silicon-I, arsenic on a lattice site, net charge +1 e / r²SCAN / distance from As to Si (the 4 nearest Si) 2.42 Å / stretching force constant between As and Si (the 4 nearest Si) 6.1 eV/Å²